Formula	Symmetry	System	Theory	Remark	Result
Y2Ni2O7	Fd-3m	-	GW (G0W0 from r2SCAN)	-	computed band gap 1.35 eV
SrV$_{2}$O$_{6}$	No. 12	Si-on-vanadium substitution	r2SCAN with HSE06 band edges	The perfect crystal gains by a distortion that a defect or a carrier set off in another calculation, so it is probably unstable at 0 K, and these numbers are for the undistorted form	transition level above valence band (+2/+1) 0.76 eV
Mo6Ni6C	Fd-3m	-	DFT (r2SCAN)	-	colour CIELAB (a*) 4
Bi14Mo5O36	C2	V on Mo's site, site 4c at 0.16 0.52 0.9	r2SCAN with HSE06 band edges	further charges may be stable	transition level above valence band (+1/-1) 0.88 eV; transition level below conduction band (+1/-1) 2.76 eV
stannite Cu$_{2}$ZnSiS$_{4}$	No. 121	-	DFT (r2SCAN)	signs depend on the cell's orientation	second-harmonic coefficient (d14) -1.70 pm/V
anatase TiO2	I41/amd	Hf on Ti's site, in the growth that favours it most	r2SCAN with HSE06 band edges	further charges may be stable	formation energy with Fermi level at valence band top (charge 0) 0.42 eV
CsV(SO$_{4}$)$_{2}$	No. 147	T/K = 600	r2SCAN+U	-	median lifetime (heat carriers along the worst direction) 2.0 ps
Ba$_{2}$CaPt$_{7}$B$_{2}$	No. 166	-	DFT (r2SCAN)	-	field gradient Vzz (B) -0.24 ×10²¹ V/m²; quadrupole coupling size (B) 0.234 MHz; highest NQR line (B) 0.117 MHz
Hf$_{2}$AuGa$_{2}$	No. 127	-	DFT (r2SCAN)	-	quadrupole coupling size (Au) 84.9 MHz; highest NQR line (Au) 42.4 MHz
Mo$_{2}$C(010) on GeSe(100)	-	-	r2SCAN+rVV10	-	shortest distance across 2.00 Å; interface dipole 0.53 eV
NbCo$_{2}$Rh	No. 123	-	r2SCAN + SOC	-	magnetic anisotropy constant 0.79 MJ/m³; magnetic anisotropy energy 0.13 meV per magnetic atom; magnetic anisotropy field 4.9 T; magnetic hardness parameter 2.48; bound on the energy product 32 kJ/m³
C$_{15}$H$_{18}$N$_{2}$O$_{5}$	No. 2	-	r2SCAN+rVV10 shifted to the HSE06 gap	-	Abbe number 8.5
Zn$_{2}$InGaO$_{5}$	No. 194	positive charge carriers (holes)	HSE06 + SOC	-	Seebeck coefficient at 300 K (doping 1e+18 per cm³) 713 μV/K; Seebeck coefficient at 300 K (doping 1e+19 per cm³) 515 μV/K; Seebeck coefficient at 300 K (doping 1e+20 per cm³) 322 μV/K; Seebeck coefficient at 300 K (doping 1e+21 per cm³) 158 μV/K
Pd$_{14}$AgZn	No. 38	-	r2SCAN + SOC	-	magnetic anisotropy constant 0.080 MJ/m³; magnetic anisotropy energy 0.0085 meV per magnetic atom
MgCdSn$_{2}$As$_{4}$	No. 82	Sn monovacancy, 2d site at (0, 0.5, 0.75)	hybrid DFT (HSE06)	further charges may be stable	transition level above valence band (+2/0) 0.20 eV; transition level below conduction band (+2/0) 0.64 eV
Bi$_{2}$O$_{2}$Se(101) on Si(111)	-	-	r2SCAN+rVV10	-	work of separation 1.60 J/m²
TaNiP$_{2}$	No. 62	-	r2SCAN + SOC	The undoped crystal's own electrons and holes change the coefficient by 10 μV/K or more up to 10²¹ per cm³ at 300 K, up to 10²¹ at 600 K and up to 10²¹ at 900 K, and the second set's often at heavier doping and lower temperature too. Those values hang on the overlap, and on giving electrons and holes the same relaxation time. r2SCAN can close a real gap	undoped Seebeck coefficient (300 K) 9 μV/K; undoped Seebeck coefficient (600 K) 8 μV/K; undoped Seebeck coefficient (900 K) 5 μV/K
In$_{2}$GaF$_{5}$	No. 15	Mg-on-Ga substitution, at the allowed chemical potentials that minimize its formation energy	r2SCAN+rVV10 with HSE06 band edges	further charges may be stable	formation energy with Fermi level in mid gap 0.59 eV
YHgPb$_{2}$	No. 123	-	DFT (r2SCAN)	-	field gradient Vzz (Hg) 9.51 ×10²¹ V/m²; field gradient's asymmetry (Hg) 0.00; quadrupole coupling size (Hg) 89.0 MHz; highest NQR line (Hg) 44.5 MHz
Y$_{2}$PtGa$_{3}$	No. 8	-	DFT (r2SCAN)	-	field gradient Vzz (Pt) -12.3 ×10²¹ V/m²; field gradient's asymmetry (Pt) 0.98
Sr$_{2}$NbN$_{3}$	No. 15	Nb monovacancy, at the allowed chemical potentials that minimize its formation energy	r2SCAN with HSE06 band edges	further charges may be stable	formation energy with Fermi level at valence band top (charge +3) 0.09 eV; formation energy with Fermi level at valence band top (charge +2) 1.38 eV; formation energy with Fermi level at valence band top (charge +1) 2.09 eV
La$_{2}$RuIrGe$_{4}$	No. 38	-	DFT (r2SCAN)	-	quadrupole coupling size (Ir) 93.3 MHz; highest NQR line (Ir) 46.7 MHz
Ca$_{2}$PtZn$_{4}$Ga$_{3}$	No. 115	-	DFT (r2SCAN)	-	field gradient Vzz (Pt) 5.91 ×10²¹ V/m²; field gradient's asymmetry (Pt) 0.00
Be$_{2}$TeSe	No. 122	-	DFT (r2SCAN)	signs depend on the cell's orientation	ions' part of the Pockels coefficient (r63) -0.82 pm/V; ions' part of the Pockels coefficient (r41) -0.80 pm/V